Simulation summary

## silicon (100) surface in the 2×1 reconstruction with one fluorine atom bonded to each dimer atom, C atom (in CF2; bonded to 2 F, and to 2 Si of the surface) of reacted CF2 (inserted into a surface Si-Si bond), coverage 0.85 per nm²
PBEsol ΔSCF on r2SCAN+rVV10 geometries results
remark: other products may be lower
C 1s binding energy (referenced to the vacuum level of the adsorbate-free surface, calibrated to one measured line): 293.60 eV

## aqueous cleavage of the Si-P bond of SiH2(OH)-PH2 (a cluster model of phosphorus-doped silicon) by acid hydrolysis with H3O⁺, 3 further explicit waters, etchant at 1 mol/L, direct path with no adduct
B3LYP-D4/C-PCM results
remark: this method missed its lab check; probably too high, as the hydronium must stay beside the bond
Gibbs free energy rise ΔG (25 °C, between the two barrier-defining points of ωB97M-V): 62.0 kJ/mol